At the SevenNet-l3i5 (machine-learned potential) level, CCr2Sc2Si2 [C2/m] (remark: doubtful: it relaxed to a cell whose proportions differ from the given one's by over 8%) shows an incompressibility of 164 GPa.
At the N12-SX level, C5FeO5 [C2/c] (under an applied pressure of 8 GPa) shows a calculated Eg^dir of 4.680 eV.
At the PBEsol level, cesium hexafluorobromate(V) [R-3m] (in the unit cell of CsClF6) shows a median of the energy distribution of optical transitions of 7.141 eV.
According to LDA, SnTe3 [P4/nmm] has an incompressibility of 54 GPa.
According to MACE-MPA-0 (machine-learned potential), the hafnium titanium carbide Hf2Ti2C3 [C2/m] has a Hill shear modulus of 131.3 GPa, a Young's modulus E in the Hill approximation of 323.0 GPa, a VRH Poisson's ratio of 0.230, an isotropic aggregate VP of 6.486 km/s, a polycrystalline transverse sound velocity of 3.839 km/s and a θD from elastic constants of 538.2 K.
At the PET-MAD-S 1.6 (machine-learned potential) level, Mg7Sn intermetallic [Fm-3m] ((001) biaxial strain, ε = +3%) shows a cell volume per atom of 23.3 Å³ per atom.
According to N12-SX, Ca4ZnO5 [I4] (+1.5% biaxial strain in the (001) plane) has a calculated E_gap of 4.66 eV.
At the rev-vdW-DF2 level, the tantalum niobium molybdenum sulfide TaNb2MoS8 [Pmm2] (uniaxial strain ∥ [100]: +0.5%) shows a DOS within ~0.4 eV of EF of 0.594 states/eV per atom, an energy relative to the unstrained structure of 0.232 meV per atom and a uniaxial stress (+ tensile, − compressive) of 0.838 GPa.
According to r²SCAN, B2 CuTi [Pm-3m] has a net magnetic moment μ of 0.47 Bohr magnetons per atom.
At the PET-OMat-S (machine-learned potential) level, the tantalum niobium tin selenide Ta2NbSnSe8 [Pmm2] (remark: doubtful: it includes the strain energy of another functional's geometry) shows a formation enthalpy of -0.59 eV per atom.
At the rVV10 level, C22H12N2O2S [P-1] (under an applied pressure of 2 GPa) shows a longest O bond length in the first coordination shell of 1.457 Å and a (V − V0)/V0 of -9.425 %.
At the PBEsol level, the sodium lithium silver fluoride NaLiAgF6 [P-31c] shows a formation enthalpy of -1.78 eV per atom.